Simulation summary

Task: estimate the PET-OMat-S (machine-learned potential) result for InAl₂BSb₄ (P4̄m2).
Answer: bulk modulus K 52 GPa

Task: estimate the PBEsol+D3 result for Rb2MgCdF6 (Fm-3m) (-1% biaxial strain in the (001) plane).
Answer: conduction-band effective mass 0.49 m₀

Q: What does LDA+SOC give for Ca₂FePbO₆ (I4/m) (remark: not the ground state)?
A: The magnetic moment is 0.2 μ_B/atom.

Q: What does r2SCAN give for Na2MgH4 (I4/mmm)?
A: The C44 is 27.74 GPa and the longitudinal sound velocity vl (polycrystalline) is 6.819 km s⁻¹.